Formula	Space group	System	Functional	Electronic DOS in a window of about ±0.2 eV centered on the Fermi energy [states/eV per atom]	Average Fermi velocity [10⁵ m/s]
ReInAl2	I4/mmm	on the lattice of MnInAl2	r2SCAN-L	0.563	3.487
BaIr2Cu	No. 160	-	hybrid DFT (HSE06)	0.740	3.202